DFT results

Compound & System & Functional & Remark & Atoms-in-molecules (AIM) charge on N in the ground state [e] & Bader charge on N in the core-hole state, including the charge of the hole [e] & Change in adsorbate Bader electron population from the ground state to the core-hole state (overestimates electron transfer) \\
\hline
β-Si3N4(0001) with 6.0 NH2 and 6.0 NH per nm² & N atom (in Cl2H2NSi; bonded to 2 H and Si; donating an H bond to N) of the adsorbed product of the step N-SiCl3* + NH3 → N-SiCl2(NH2)* + HCl (earlier: SiCl4 binds at N-H and loses Cl as HCl), coverage 0.67 per nm² & r2SCAN on r2SCAN+rVV10 geometries & the product may have lower forms & -1.67 & -1.45 & 0.15 \\